DFT results

Q: What does r²SCAN+U give for Ba2NiF6 (space group Cmce)?
A: The DOS effective mass md* of the conduction band is 3.8 m₀, the conduction band effective density of states Nc at 300 K is 1.9e+20 per cm³, the energy difference from the first conduction band to the next with the same spin is 0.11 eV, the separation between the spin-up and spin-down conduction band minima is 2.01 eV, the hole mass is 28 m₀ and the density of states effective mass of holes is 14 m₀.

Q: What does r²SCAN+rVV10 shifted to the HSE06 gap give for InSnF3 (space group Cmc21)?
A: The na(589 nm) is 2.52, the index of refraction for b-polarized light (589 nm) is 2.16 and the refractive index along the c axis at 589 nm is 2.27.

Q: What does r²SCAN+rVV10 give for Sn(BF4)2 (space group C2/m)?
A: The CBM effective mass is 1.30 m₀.

Q: What does DFT-r2SCAN give for Mg5Au6Ga (space group Immm)?
A: The unscreened Drude plasma energy is 7.26 eV, the smallest principal Drude plasma energy ħω_p is 6.95 eV, the first (lowest) plasmon energy is 14.17 eV, the localised surface plasmon Q factor (−ε1/ε2) for 633 nm light is 1.8, the opaque-surface solar absorptance α_sol is 16 % and the visible transmittance T_vis at a film thickness of 10 nm is 20 %.